- hexagonal Lu2O3: AK13 electron band mass 0.62 m0
- CaSrRb2AsP [Pmm2], superlattice with a 1 + 1 repeat: GGA-PBEsol electron band mass 0.24 m0
- CdSiP2 [I-42d]: HSE electron band mass 0.33 m0
- CsZnAs [P63/mmc]: SCAN+rVV10 (remark: doubtful) electron band mass 0.07 m0